DFT results

We ran r²SCAN+rVV10 on strontium iron phosphide (SrFeP) (P4/nmm, No. 129) (remark: metallic, and in good metals electrons carry most of the heat) and found that its K/G is 1.43, its longitudinal acoustic velocity is 4.21 km/s, its v_t is 2.54 km/s, its average acoustic velocity is 2.80 km/s, its θ_D is 295 K and its minimum lattice thermal conductivity is 0.65 W/(m K).

We ran r²SCAN+rVV10 on NaCl-type GdAs and found that its K/G is 1.44, its longitudinal acoustic velocity is 4.50 km/s, its v_t is 2.70 km/s, its average acoustic velocity is 2.99 km/s, its θ_D is 303 K and its minimum lattice thermal conductivity is 0.64 W/(m K).